First-principles data

With LDA, we obtain for BaAg2SiS3Se (P1) a conduction-band effective mass of 0.23 m₀.
With HSE06, we obtain for rhombohedral CdMg3S3Se (R3m) a conduction-band effective mass of 0.24 m₀.
Calculations on monoclinic FrBr2 (C2/m) with PBEsol yield a conduction-band effective mass of 0.85 m₀.
With rVV10, we obtain for monoclinic NaAlP2Se6 (C2) a conduction-band effective mass of 0.25 m₀.
With HLE17, we obtain for orthorhombic Ca2ThS4 (Cmmm) a conduction-band effective mass of 2.48 m₀.
With HSE06, we obtain for tetragonal ZnPbP2 (I-42d) a conduction-band effective mass of 0.04 m₀.
Calculations on ZnCdI4 (P2221) with PBEsol yield a conduction-band effective mass of 0.31 m₀.
Calculations on rhombohedral KAlS2 (R-3m) with SCAN yield a conduction-band effective mass of 0.41 m₀.